{"compound": "tetragonal Cu2BeCl4", "space_group": "I-42m, #121", "method": "PBEsol+D3(BJ)", "volume [Å3/atom]": 18.6}
{"compound": "tetragonal Au2BaO2", "space_group": "I4_1/amd, #141", "method": "GGA-PBEsol", "volume [Å3/atom]": 18.5}
{"compound": "cubic Al3InAs4", "space_group": "P-43m, #215", "system": "[001] axis strained uniaxially by +1.6%", "method": "r²SCAN", "volume [Å3/atom]": 24.3}
{"compound": "hexagonal Pd2Ge", "space_group": "P-62m, #189", "method": "HSE06", "volume [Å3/atom]": 14.9}
{"compound": "ScRhPt2", "space_group": "P4/mmm", "system": "+2% uniaxial strain along [100]", "method": "r²SCAN", "volume [Å3/atom]": 15.5}
{"compound": "Heusler Ru2MnSb", "method": "HSE06", "volume [Å3/atom]": 14.9}
{"compound": "hexagonal In3As2Sb", "space_group": "P6_3mc, #186", "method": "LDA", "volume [Å3/atom]": 29.9}
{"compound": "monoclinic SnGe6C", "space_group": "Cm, #8", "method": "GGA-PBEsol", "volume [Å3/atom]": 20.8}